wurtzite AlN with B on 4.17% of the cation sites (stress-free, one quasi-random Al46B2N48 cell) was studied in r2SCAN meta-GGA (remark: the same calculation in HSE06 missed its lab check), where its calculated energy band gap (counting any defect levels) equals 4.93 eV.

Within r2SCAN+rVV10, rocksalt-structured AlN with 33.3% of its cation sites taken by Ca and 16.7% by V (fully relaxed, single Al24Ca16V8N48 SQS) (remark: the same calculation in HSE06 missed its lab check) is found to have a calculated energy band gap (counting any defect levels) of 1.42 eV.

Within HSE06 on r2SCAN+rVV10 geometries, perovskite-type SrSnO3 ((110) film, -2% biaxial epitaxial strain, Pnma) (remark: not checked against measurements) is found to have a calculated energy band gap of 3.90 eV.

gadolinium- and gallium-doped Pca2_1 Hf0.5Zr0.5O2 with the two dopants on 6.25% and 6.25% of the cation sites respectively and 3.12% of the O sites vacant for charge compensation (fully relaxed, single Hf14Zr14Gd2Ga2O62 SQS) was studied in HSE06 hybrid DFT (remark: not checked against measurements; 4f levels left out), where its calculated energy band gap (counting any defect levels) equals 5.39 eV.

perovskite-type SrTiO3 (epitaxial (111) film, 0% in-plane biaxial strain, R3c symmetry) was studied in r2SCAN+rVV10 (remark: not checked against measurements; its symmetry isn't settled), where its calculated energy band gap equals 2.39 eV.

monoclinic (P21/c) HfO2 with La on 12.5% and Ce on 6.25% of cation sites and compensating vacancies on 3.12% of O sites (fully relaxed, single Hf26La4Ce2O62 SQS) was studied in HSE06 on r2SCAN+rVV10 geometries (remark: not checked against measurements), where its calculated energy band gap (counting any defect levels) equals 3.58 eV.

a parallel bilayer of CdI2-type ZnCl2 on H-MoTe2 in AbA BcA stacking (stacking sequence read from the bottom up, capital letters denote anions, lattice-matched by strain) was studied in HSE06 on r2SCAN+rVV10 geometries (remark: not checked against measurements), where its calculated energy band gap equals 1.54 eV.

Within HSE06 on r2SCAN+rVV10 geometries, antipolar o-Hf0.5Zr0.5O2 (Pbca) doped with 6.25 cat.% V and with N on 3.12% of the anion sites (fully relaxed, single Hf15Zr15V2O62N2 SQS) (remark: not checked against measurements) is found to have a calculated energy band gap (counting any defect levels) of 3.84 eV.

non-polar orthorhombic (Pbcn) Hf0.25Zr0.75O2 (stress-free, one quasi-random Zr24Hf8O64 cell) was studied in HSE06 on r2SCAN+rVV10 geometries, where its calculated energy band gap equals 6.25 eV.

perovskite LaInO3 was studied in DD-PBE0 on r2SCAN+rVV10 geometries, where its calculated energy band gap equals 4.71 eV.

a 5-layer stack of WSe2 in AbA CaC BcB CaC AbA stacking (stacking listed bottom to top, anions in uppercase) was studied in DFT-LDA (remark: not checked against measurements), where its calculated energy band gap equals 0.98 eV.

polar orthorhombic (Pca21) ZrO2 with Ca on 3.12% of the cation sites and compensating vacancies on 1.56% of the O sites (film orientation (001), +3% biaxial strain, Zr31CaO63 simulation cell, one quasi-random structure) was studied in DFT (PBEsol) (remark: not checked against measurements), where its calculated energy band gap (counting any defect levels) equals 3.48 eV.

layered hexagonal (held flat) AlN with Zn on 12.5% of the cation sites and Hf on 12.5% of the cation sites (stress-free, one quasi-random Al36Zn6Hf6N48 cell) was studied in DFT-LDA (remark: the same calculation in HSE06 missed its lab check), where its calculated energy band gap (counting any defect levels) equals 1.15 eV.

Gd-doped layered hexagonal AlN (8.33% of cation sites, layers held flat) (in-plane lattice fixed to that of wurtzite (0001) at +1% biaxial strain, one Al44Gd4N48 special quasirandom structure) was studied in HSE06 on r2SCAN+rVV10 geometries (remark: this method missed its lab check; 4f levels left out), where its calculated energy band gap (counting any defect levels) equals 3.59 eV.

Within r2SCAN meta-GGA, In-substituted wurtzite GaN (33.3% cation-site substitution) (fully relaxed, single Ga32In16N48 SQS) (remark: the same calculation in HSE06 missed its lab check) is found to have a calculated energy band gap (counting any defect levels) of 1.30 eV.

tetragonal P42/nmc HfO2 (epitaxially strained to the (011) plane of the polar phase at -1% biaxial strain, in its own lowest-energy orientation) was studied in HSE06 on r2SCAN+rVV10 geometries (remark: not checked against measurements; the tetragonal cell is distorted, and is tetragonal only on average), where its calculated energy band gap equals 5.80 eV.

Within DFT (PBEsol), polar o-Hf0.5Zr0.5O2 with 6.25% of the cations replaced by Ce (epitaxially strained to the (001) plane of the polar phase at +2% biaxial strain, in its own lowest-energy orientation, single Hf15Zr15Ce2O64 SQS) (remark: not checked against measurements) is found to have a calculated energy band gap (counting any defect levels) of 2.03 eV.

tetragonal P42/nmc Hf0.5Zr0.5O2 (epitaxially strained to the (011) plane of the polar phase at -1% biaxial strain, in its own lowest-energy orientation, single Hf16Zr16O64 SQS) was studied in DFT-LDA (remark: not checked against measurements), where its calculated energy band gap equals 4.20 eV.

Within r2SCAN+rVV10, Pbcn-phase HfO2 with Ge substituting 25% of the cations (fully relaxed, single Hf24Ge8O64 SQS) (remark: not checked against measurements) is found to have a calculated energy band gap (counting any defect levels) of 4.29 eV.

Within HSE06 on r2SCAN+rVV10 geometries, polar orthorhombic (Pca21) Hf0.5Zr0.5O2 with Gd on 6.25% of the cation sites and compensating vacancies on 1.56% of the O sites ((111) film, -1% biaxial strain, Hf15Zr15Gd2O63 SQS cell, homogeneous polarization switching via the tetragonal phase) (remark: the tetragonal structure is distorted; 4f levels left out) is found to have a calculated energy band gap (at the transition state) of 5.27 eV.

tetragonal (P42/nmc) Hf0.5Zr0.5O2 with Gd on 12.5% of the cation sites and compensating vacancies on 3.12% of the O sites (clamped to the polar phase's (111) plane at 0% biaxial strain, in its own lowest orientation, one quasi-random Hf14Zr14Gd4O62 cell) was studied in HSE06 on r2SCAN+rVV10 geometries (remark: not checked against measurements; the tetragonal cell is distorted, and is tetragonal only on average; nearer to cubic than to tetragonal; 4f levels left out), where its calculated energy band gap (counting any defect levels) equals 5.58 eV.

perovskite SrTiO3 with 5 Ca for Sr in 8 formula units (one quasi-random cell, stress-free, space group Pm) was studied in HSE06 on r2SCAN+rVV10 geometries (remark: not checked against measurements), where its calculated energy band gap equals 3.87 eV.

Within HSE06 on r2SCAN+rVV10 geometries, polar orthorhombic (Pca21) ZrO2 with In on 6.25% of the cation sites and Nb on 6.25% of the cation sites (stress-free, one quasi-random Zr28In2Nb2O64 cell) (remark: not checked against measurements) is found to have a calculated energy band gap (counting any defect levels) of 4.70 eV.

polar o-Hf0.5Zr0.5O2 with 3.12% of the cations replaced by Ge (mechanically free, single SQS configuration Zr16Hf15GeO64, uniform polarization flip, spacer layers turn polar and polar layers turn into spacers) was studied in HSE06 on r2SCAN+rVV10 geometries (remark: another path to the same state is lower), where its calculated energy band gap (at the transition state) equals 5.85 eV.